{"formula": "Hg4Be3Se2Te5", "sg": "#160", "xc": "GGA-PBEsol", "theoretical band gap [eV]": 0.00}
{"formula": "YIn2SbTe6", "sg": "#6", "xc": "HSE", "theoretical band gap [eV]": 0.62}
{"formula": "Mg2Si2P3Sb", "sg": "#5", "case": "in the unit cell of Mg2Si2P3As", "xc": "GW (G₀W₀@LDA)", "theoretical band gap [eV]": 1.39}
{"formula": "Tl2PdO2", "sg": "#36", "xc": "r2SCAN0", "theoretical band gap [eV]": 2.00}